DFT results

Calculations on Ta_V (next to 2 Ti, 3 V and 9 W) in W5V5Ti2 (P3m1) (substitution level 1/15) with vdW-DF3-opt1 yield a density of states within about 0.4 eV of the Fermi level of 1.201 states/eV per atom.
With BEEF-vdW, we obtain for neutral V_Pt (site 2 of 4) in In2Pt9Mo (P4/mmm) (cell size N_atoms = 24) a density of states within about 0.4 eV of the Fermi level of 0.632 states/eV per atom.
Calculations on a neutral O vacancy (site 1 of 2) in KCr4O8 (I4/m) (26-atom cell) with DFT-HSE06 yield a density of states within about 0.4 eV of the Fermi level of 0.038 states/eV per atom, a spin polarisation near the Fermi level of 100 %, a net spin moment of the cell of 20 μB and a largest spin moment on one atom of 2.382 μB.
With DFT (LDA), we obtain for neutral V_Al (site 1 of 2) in Al4InY5 (P4/mmm) (cell size N_atoms = 40) a density of states within about 0.4 eV of the Fermi level of 0.535 states/eV per atom.
With DFT-r2SCAN, we obtain for Cu substituting for Fe (next to 4 Fe and 8 Pt) in Fe6CoPt2Ni (P4mm) (16.7% Cu) a density of states within about 0.4 eV of the Fermi level of 0.560 states/eV per atom, a spin polarisation near the Fermi level of -46.96 %, a net spin moment of the cell of 17.39 μB and a largest spin moment on one atom of 3.166 μB.
Calculations on neutral Ta_Nb (next to 3 Nb and 5 Ta) in Nb8Ta3 (C2/m) (cell size N_atoms = 33) with r²SCAN+SOC yield a density of states within about 0.4 eV of the Fermi level of 1.347 states/eV per atom.
Calculations on Au substituting for Pt in PtZn3 (Pmmn) (1 in 8) with N12 yield a density of states within about 0.4 eV of the Fermi level of 0.274 states/eV per atom.
Calculations on Ni_Co in Co2EuP2 (I4/mmm) (substitution level 1/10) with DFT-r2SCAN (remark: doubtful: it relaxed to a cell whose proportions differ from the given one's by over 8%) yield a density of states within about 0.4 eV of the Fermi level of 0.976 states/eV per atom, a spin polarisation near the Fermi level of 56.34 %, a net spin moment of the cell of 41.47 μB and a largest spin moment on one atom of 6.791 μB.
With r²SCAN+rVV10+SOC, we obtain for Sn_Ge in PdBaSiGe2 (I4mm) (substitution level 1/10) a density of states within about 0.4 eV of the Fermi level of 0.337 states/eV per atom.
With SG4, we obtain for a neutral Ca-on-La antisite (site 1 of 2) in CaLa4Ag5 (P4/mmm) (40-atom cell) a density of states within about 0.4 eV of the Fermi level of 0.959 states/eV per atom.
Calculations on Pb_Ge (site 3 of 3) in AlPt3Y2Ge4 (P-4m2) (substitution level 1/16) with DFT-r2SCAN yield a density of states within about 0.4 eV of the Fermi level of 0.273 states/eV per atom.
Calculations on a neutral Pt vacancy (4-fold site) in Ca2RuPt3Si4 (P-4m2) (40-atom cell) with r²SCAN+SOC yield a density of states within about 0.4 eV of the Fermi level of 0.407 states/eV per atom.
Calculations on AgRuSrP (P4/nmm) with DFT-HSE06 yield a density of states within about 0.4 eV of the Fermi level of 0.294 states/eV per atom.
With OFR2, we obtain for LaNiGe (P63/mmc) a density of states within about 0.4 eV of the Fermi level of 0.919 states/eV per atom.
Calculations on neutral B_i in Sc4Si3 (I-43d) (cell size N_atoms = 28) with BLYP yield a density of states within about 0.4 eV of the Fermi level of 0.514 states/eV per atom.
Calculations on neutral V_Y (11-fold site) in RuY8 (P-62m) (cell size N_atoms = 27) with r²SCAN+SOC yield a density of states within about 0.4 eV of the Fermi level of 1.265 states/eV per atom.
Calculations on SrLaCo2O5 (P4/mmm) with r²SCAN+rVV10 yield a density of states within about 0.4 eV of the Fermi level of 0.493 states/eV per atom, a spin polarisation near the Fermi level of -67.08 % and a largest spin moment on one atom of 2.402 μB.
Calculations on neutral V_Ag in Cu6AgNi (Pm) (cell size N_atoms = 32) with DFT-r2SCAN yield a density of states within about 0.4 eV of the Fermi level of 0.446 states/eV per atom.
Calculations on Ca substituting for Yb in MgYbGa4 (P-6m2) (1 in 6) with DFT-r2SCAN (remark: doubtful) yield a density of states within about 0.4 eV of the Fermi level of 0.913 states/eV per atom.
With DFT-PBEsol, we obtain for Ru_V in C15 V2Ta (substitution level 1/16) a density of states within about 0.4 eV of the Fermi level of 1.070 states/eV per atom.
Calculations on Bi_Te (site 3 of 3) in In2Sb2Se3Te3 (P1) (substitution level 1/9) with HSE06+D3(BJ) yield a density of states within about 0.4 eV of the Fermi level of 0.219 states/eV per atom.
Calculations on rutile VO2 (P42/mnm) with rSCAN yield a density of states within about 0.4 eV of the Fermi level of 0.471 states/eV per atom, a spin polarisation near the Fermi level of 99.48 % and a largest spin moment on one atom of 1.116 μB.
With r²SCAN+SOC, we obtain for Ni_Au in AuIrY2C (P4/mmm) (with 12.5% nickel) a density of states within about 0.4 eV of the Fermi level of 0.350 states/eV per atom.
With DFT-r2SCAN, we obtain for Ga3NiRh2 (P4/mmm) a density of states within about 0.4 eV of the Fermi level of 0.429 states/eV per atom.